crystal; symmetry; system; functional; remark; result
pristine cobalt (0001) substrate; -; "Cl atom (in Cl4Mo; bonded to Mo, and to Co of the surface; one of 2 alike) of reacted MoCl5 (split into Cl4Mo (on Co) and Cl (on Co)), adsorbate coverage of 1.19 per nm²"; RPBE ΔSCF on r²SCAN+rVV10 geometries; "not checked against measurements; other products may be lower"; Cl 2p3/2 XPS chemical shift referenced to Cl bonded to H in the free HCl molecule after addition of the adsorbate-free surface's work function -4.22 eV
WCl6 adsorbate on the clean (110) surface of molybdenum; -; molecular adsorption, coverage 0.89 nm⁻²; vdW-DF2; "the same calculation in r2SCAN+rVV10 missed its lab check; at best metastable, as a reacted form is lower in r2SCAN+rVV10"; adsorption energy (negative if bound) -2.94 eV
zinc-blende InP; F-43m; Au on In's site, neutral, 2 unpaired electrons, 1e20 defects/cm³, 300 K, relaxation-time approximation; PBEsol (partly with r²SCAN force constants) + T-matrix and Boltzmann transport; "the same calculation in r2SCAN missed its lab check; leaves out scattering by the defect's spin or reorientation; from a small supercell, whose images affect the defect strongly; sensitive to a small gap between the defect's levels"; "phonon frequency at 50% cumulative lattice thermal conductivity 1.3 THz; phonon MFP at 50% thermal conductivity accumulation 130 nm"
wurtzite GaN with Yb on 25% of the cation sites; -; stress-free, one quasi-random Ga36Yb12N48 cell; r²SCAN+rVV10; not checked against measurements; electromechanical coupling factor kt² 8.3 %